Computed values

Formula, Space group, System, Functional, Remark, Result
tetragonal ordered GaP0.5Sb0.5, No. 122, -, RS-DDH, -, calculated widest gap near the Fermi level 1.328 eV; calculated gap between filled and empty levels 1.328 eV
rhombohedral Sn2LiNaBr6, No. 146, -, OFR2, -, calculated widest gap near the Fermi level 2.927 eV; calculated gap between filled and empty levels 2.927 eV
trigonal TiZr2Se6, No. 164, -, HSE06+D3(BJ), -, calculated widest gap near the Fermi level 0.583 eV; calculated gap between filled and empty levels 0.583 eV
monoclinic TlKS3, No. 9, "point defect N_S (next to 2 S), sublattice concentration 1/18", DD-RSH-CAM, -, calculated widest gap near the Fermi level 1.998 eV; calculated gap between filled and empty levels 1.998 eV; net spin moment of the cell 1 μB; largest spin moment on one atom 0.463 μB
triclinic lanthanum pyrosilicate, No. 1, -, MS-PBEl, -, calculated widest gap near the Fermi level 4.892 eV; calculated gap between filled and empty levels 4.892 eV
triclinic W2La2O9, No. 2, "point defect Ba_W (5-fold site), sublattice concentration 1/4", DFT-PBEsol, doubtful: it relaxed to a cell whose proportions differ from the given one's by over 8%, calculated widest gap near the Fermi level 2.178 eV; calculated gap between filled and empty levels 0.098 eV
MgCdZn2Se4, I-42m, -, DFT (LDA), -, calculated widest gap near the Fermi level 1.254 eV; calculated gap between filled and empty levels 1.254 eV
trigonal Cd6SSe5, No. 157, -, DFT-HSE06, -, calculated widest gap near the Fermi level 1.616 eV; calculated gap between filled and empty levels 1.616 eV
hexagonal dipotassium disulfide, No. 189, "point defect Se_S (site 1 of 2), sublattice concentration 1/18", PBE0@PBE, -, calculated widest gap near the Fermi level 3.274 eV; calculated gap between filled and empty levels 3.274 eV
AgIBr2, C2/m, -, DFT-HSE06, -, calculated widest gap near the Fermi level 1.392 eV; calculated gap between filled and empty levels 1.392 eV
monoclinic ordered Ga0.6Al0.4P, No. 5, "point defect Sb_P (site 3 of 3), sublattice concentration 1/15", optB86b-vdW, -, calculated widest gap near the Fermi level 1.504 eV; calculated gap between filled and empty levels 1.504 eV
monoclinic ZnY2GeN4, No. 6, "point defect S_N (next to 2 Ge), sublattice concentration 1/16", DFT-HSE06, -, calculated widest gap near the Fermi level 1.553 eV; calculated gap between filled and empty levels 0.000 eV